DFT results

Within DFT-LDA, NbSnS2Se2 (P2/m) (-2.4% biaxial strain in the (100) plane, other dimensions held) is found to have an electronic density of states near the Fermi level (within about 0.2 eV) of 0.461 states/eV per atom and an avg. in-plane stress (+ = tension) of -3.814 GPa.

Within GGA-PBE, EuTe (Fm-3m, no. 225) (ε_[111] = -1%, uniaxial) (remark: doubtful) is found to have an electronic density of states near the Fermi level (within about 0.2 eV) of 0.597 states/eV per atom and a spin polarization ratio near the Fermi energy of 83.42 %.

Within GGA-PBE, HfZrS4 (I-4m2, no. 119) is found to have an atomic volume of 23.5 Å³/atom.

Within HSE, PbMg3S4 (R3m) (at 4 GPa) is found to have a calculated band gap E_g of 2.13 eV.

Within GGA-PBE, HgZnSe2 (P3m1, no. 156) is found to have an atomic volume of 27.1 Å³/atom.

Al4TaC4 (P-3m1) was studied in rev-vdW-DF2, where its electronic density of states near the Fermi level (within about 0.4 eV) equals 0.110 states/eV per atom.

ZnHfO3 (R3c) was studied in TPSS, where its atomic volume equals 11.6 Å³/atom.

Within GGA-PBE, In3GaP2As2 (Pm) is found to have an atomic volume of 26.8 Å³/atom.

BaPdNiAs2 (I-4m2, no. 119) ((110)-plane biaxial strain: -1%) was studied in MACE-MPA-0 (machine-learned potential), where its atomic volume equals 21.4 Å³/atom.

Within WC, B2 HfCo (Pm-3m) (remark: not the ground state; doubtful) is found to have a magnetization M of 0.40 μB/atom.

BiVO4 (P2/m, no. 10) was studied in GGA-PBE, where its minimum optical phonon frequency ω_min at the Γ point (imaginary modes negative) equals -437.7 cm^-1.

Ca2ScNbO6 (Pmm2, no. 25) was studied in MACE-MPA-0+D3(BJ) (machine-learned potential), where its atomic volume equals 13.5 Å³/atom.

HfSnS2Se2 (P2/m, no. 10) ((100)-plane biaxial strain: +1.5%) was studied in PBE+D3(BJ), where its E_strain equals 3.661 meV atom⁻¹ and its avg. in-plane stress (+ = tension) equals 1.768 GPa.

Experiment gives ZnSiO3 (phase not stated) a formation enthalpy of -294.6 kcal/mol (298 K). ZnSiO3 (Pmn2_1, no. 31) was studied in r²SCAN, where its enthalpy of formation equals -2.29 eV per atom.

Within DFT-LDA, Ti2N2IBr (Pmm2, no. 25) is found to have an atomic volume of 18.2 Å³/atom.

Within r²SCAN+rVV10, CoIr2NiAl4 (I4mm, no. 107) is found to have an electronic density of states near the Fermi level (within about 0.2 eV) of 0.345 states/eV per atom.